AuP<sub>8</sub>Pd<sub>3</sub> [R-3, #148], neutral missing P atom (v<sub>P</sub>) (next to 1 Au, 1 P and 2 Pd), 24-atom cell, from the pure elements by vdW-DF-C09 (remark: doubtful: it includes the strain energy of another functional's geometry) → energy of formation 1.75 eV
BaZn3P3 [Pm-3n], neutral P-on-Zn antisite, 28-atom cell, from the pure elements by vdW-DF (remark: doubtful: it includes the strain energy of another functional's geometry) → energy of formation 0.50 eV
AlAuHfNi [P-3m1, #164], neutral missing Au atom (v<sub>Au</sub>), 32-atom cell, from the pure elements by DFT (PBEsol) → energy of formation 1.89 eV
Al<sub>5</sub>Co<sub>4</sub>Fe [P4/mmm, #123], neutral missing Fe atom (v<sub>Fe</sub>), 40-atom cell, from the pure elements by DFT (r2SCAN) (remark: doubtful) → energy of formation 0.36 eV
La2Pd4GaAl3 [C222], neutral Pd vacancy (site 1 of 3), 30-atom cell, from the pure elements by DFT (PBEsol) → energy of formation 1.72 eV
Pd12Ag3Ge [P4/mmm], neutral Ge-on-Pd antisite (site 1 of 5), 32-atom cell, from the pure elements by MACE-MPA-0 (machine-learned potential) → energy of formation -0.97 eV
AgAl<sub>4</sub>Ge<sub>2</sub>La [R-3m, #166], neutral missing Ge atom (v<sub>Ge</sub>), 32-atom cell, from the pure elements by DFT (r2SCAN) → energy of formation 2.03 eV
Ca<sub>2</sub>Rh<sub>3</sub>RuSi<sub>4</sub> [P-4m2, #115], neutral Ru interstitial (Ru<sub>i</sub>), 30-atom cell, from the pure elements by MACE-MPA-0 (machine-learned potential) → energy of formation 1.60 eV